Computed values

According to r2SCAN+rVV10, C14H6F8Si (C2/c) has a number of electrons in occupied 2p states per F atom of 5.2 and a fluorine 2p band centre (filled states only, valence band top at zero) of -6.25 eV.
According to r2SCAN, SrGa2S4 (Cccm) has a B/G ratio of 1.61, a compressional wave velocity of 4.50 km s⁻¹, a shear wave velocity of 2.63 km s⁻¹, a mean sound velocity vm of 2.91 km s⁻¹, a ΘD of 301 K and a minimum lattice thermal conductivity of 0.65 W/m·K.
At the r2SCAN level, Pd4CuIn (C2/m) shows a number of electrons in occupied 4d states per Pd atom of 9.4, an EF-referenced center of mass of the occupied Pd 4d partial DOS of -2.58 eV, a number of electrons in occupied 3d states per Cu atom of 9.8, an EF-referenced center of mass of the occupied Cu 3d partial DOS of -2.29 eV, a number of electrons in occupied 5s states per In atom of 1.1 and an EF-referenced center of mass of the occupied In 5s partial DOS of -6.56 eV.
According to r2SCAN, CaLa5In6 (No. 65) (remark: metallic, and in good metals electrons carry most of the heat) has a B/G ratio of 2.12, a compressional wave velocity of 3.52 km s⁻¹, a shear wave velocity of 1.89 km s⁻¹, a mean sound velocity vm of 2.11 km s⁻¹, a ΘD of 201 K and a minimum lattice thermal conductivity of 0.42 W/m·K.
At the r2SCAN+rVV10 level, BaSnAsO (No. 186) shows an interband imaginary permittivity ε″ at 0.5 eV of 0.07, an interband imaginary permittivity ε″ at 0.75 eV of 0.00, an interband imaginary permittivity ε″ at 1 eV of 0.00, an interband imaginary permittivity ε″ at 1.25 eV of 0.00, an interband imaginary permittivity ε″ at 1.5 eV of 0.00 and an interband imaginary permittivity ε″ at 2 eV of 6.1.
According to r2SCAN, Hf4Au2CN (No. 164) has a volume-normalised absorption cross-section of a small spherical particle in water over 400–700 nm of 18 μm²/μm³ and a volume-normalised absorption cross-section of a small spherical particle in water over 700–1350 nm of 6.2 μm²/μm³.
At the r2SCAN level, SrPd2In5 (No. 71) shows a resistivity–mean free path product along the worst axis of 24.6 ×10⁻¹⁶ Ω m².
According to r2SCAN+rVV10, Sr3BiP (No. 14) has a formation energy per atom of -1.16 eV/atom.
According to r2SCAN+U, MnZr(BO3)2 (No. 148) has a cell volume per atom of 10.4 Å³/atom.
According to r2SCAN+U, MnFeF4 (No. 14) has a cell volume per atom of 12.7 Å³/atom.
According to r2SCAN, CrNi3P4 (Pm) has a 44 component of the elastic stiffness tensor in Voigt notation of 79.8 GPa, a 55 component of the elastic stiffness tensor in Voigt notation of 109 GPa, a 66 component of the elastic stiffness tensor in Voigt notation of 103 GPa, a 15 component of the elastic stiffness tensor in Voigt notation of -1.0 GPa, a 25 component of the elastic stiffness tensor in Voigt notation of 0.0 GPa and a 35 component of the elastic stiffness tensor in Voigt notation of 3.6 GPa.
According to r2SCAN+U, Fe7O4(PO4)4 (No. 2) has a T_Curie of 215 K, a molecular-field ordering temperature of 537 K, a Weiss constant θ of -318 K, a width of the magnon spectrum of 116 meV, a Dsw of 311 meV Å² and a magnetic exchange stiffness (Aex) of 1.4 pJ/m.
According to r2SCAN+rVV10, Tl3NpCl6 (No. 14) has an energy above hull (E_hull) of 37 meV per atom, an E_coh per atom of 3.69 eV/atom, a ρ of 5.62 g cm⁻³ and a ΔHf (incl. SOC) of -1.626 eV/atom.
At the r2SCAN level, Ti3AuN (No. 63) shows an average Bader volume per Ti atom of 10.7 Å³, an average Bader volume per Au atom of 26.6 Å³ and an average Bader volume per N atom of 11.8 Å³.
According to r2SCAN, Mg2Ni3Ge2 (No. 160) has a Re εr at 633 nm wavelength of -3.5 and an imaginary permittivity ε″ at 633 nm of 11.
At the r2SCAN+rVV10 level, CrV3Se8 (R-3m) shows a resistivity–mean free path product along the worst axis of 137 ×10⁻¹⁶ Ω m² and a current spin polarization of -44 %.
According to r2SCAN+U, Mn(BF4)F (No. 15) has a largest magnetic moment from the spin density integrated over an atomic sphere of 4.12 μ_B, a mean spin splitting ⟨ΔEs⟩ of the filled bands (topmost 1 eV) of 0.024 eV, an average spin splitting in the lowest 1 eV of unoccupied states of 0.006 eV and an altermagnetic stabilisation energy, min E_other − min EAM of 0.0 meV per magnetic atom.
According to r2SCAN, SrMg7Al5 (Imm2) has a volume-normalised absorption cross-section of a small spherical particle in water over 400–700 nm of 8.7 μm²/μm³ and a volume-normalised absorption cross-section of a small spherical particle in water over 700–1350 nm of 2.2 μm²/μm³.
At the HSE06 level, Cs3TmY2S6 (No. 12) (remark: 4f levels left out) shows a calculated smallest direct band-gap energy Eg,dir of 3.39 eV.
At the r2SCAN level, BaRh2Ga2 (Fddd) shows a 44 component of the elastic stiffness tensor in Voigt notation of 36.2 GPa, a 55 component of the elastic stiffness tensor in Voigt notation of 33.0 GPa and a 66 component of the elastic stiffness tensor in Voigt notation of 27.1 GPa.
According to r2SCAN, MgZrAu2 (P4/mmm) has an unscreened free-carrier plasma energy ħω_p of 6.33 eV, a minimum unscreened plasma energy over polarizations of 5.42 eV, a lowest plasmon energy of 11.26 eV, a LSPR quality factor −ε′/ε″ (λ = 633 nm) of 0.40, an opaque-surface solar absorptance α_sol of 35 % and a T_vis of a 10 nm film of 34 %.
At the r2SCAN level, YMg3Zn4 (No. 123) shows an interband imaginary permittivity ε″ at 0.5 eV of 59, an interband imaginary permittivity ε″ at 0.75 eV of 45, an interband imaginary permittivity ε″ at 1 eV of 51, an interband imaginary permittivity ε″ at 1.25 eV of 44, an interband imaginary permittivity ε″ at 1.5 eV of 33 and an interband imaginary permittivity ε″ at 2 eV of 22.
According to r2SCAN+U, Ba(VO)2(HSeO3)2(SeO3)2 (No. 14) has a formation energy per atom of -1.61 eV/atom.
At the r2SCAN+rVV10 level, SbICl4 (No. 1) shows a minimum antimony–chlorine bond distance d_min of 2.36 angstrom and a minimum iodine–chlorine bond distance d_min of 2.40 angstrom.
At the r2SCAN+U level, BaCu8Mg2V6O26 (No. 6) shows an average Bader volume per Ba atom of 23.9 Å³, an average Bader volume per Cu atom of 9.7 Å³, an average Bader volume per Mg atom of 4.8 Å³, an average Bader volume per V atom of 7.4 Å³ and an average Bader volume per O atom of 14.1 Å³.
At the r2SCAN level, KCrSe2 (R3m) shows a formation energy per atom of -1.12 eV/atom.
According to r2SCAN+rVV10, CaYAuTe3 (No. 11) has a calculated smallest direct band-gap energy Eg,dir of 0.50 eV and a bandgap calculated with spin–orbit coupling (SOC) of 0.34 eV.
According to r2SCAN, In4Sn3 (No. 11) has a resistivity–mean free path product along the worst axis of 13.6 ×10⁻¹⁶ Ω m².
At the r2SCAN+rVV10 level, HSO3F (No. 19) shows a density-of-states mass of conduction electrons of 0.62 m_0, an effective conduction band density of states (300 K) of 1.2e+19 cm⁻³, a ΔE to next CB of 1.28 eV, an effective mass of holes of 5.4 m_0, a valence band DOS mass of 15 m_0 and an effective density of states at the valence band edge at room temperature of 1.5e+21 cm⁻³.
According to r2SCAN, TlAg(SeO3)2 (No. 15) has a number of electrons in occupied 4p states per Se atom of 2.1, a selenium 4p band centre (filled states only, valence band top at zero) of -5.39 eV, a number of electrons in occupied 2p states per O atom of 4.8 and an oxygen 2p band centre (filled states only, valence band top at zero) of -3.33 eV.
According to r2SCAN, WCrB2 (No. 38) has a 44 component of the elastic stiffness tensor in Voigt notation of 212 GPa, a 55 component of the elastic stiffness tensor in Voigt notation of 215 GPa and a 66 component of the elastic stiffness tensor in Voigt notation of 258 GPa.
At the r2SCAN level, Zr5Ga2Sb2 (No. 64) (remark: metallic, and in good metals electrons carry most of the heat) shows a B/G ratio of 2.77, a compressional wave velocity of 4.78 km s⁻¹, a shear wave velocity of 2.36 km s⁻¹, a mean sound velocity vm of 2.65 km s⁻¹, a ΘD of 283 K and a minimum lattice thermal conductivity of 0.68 W/m·K.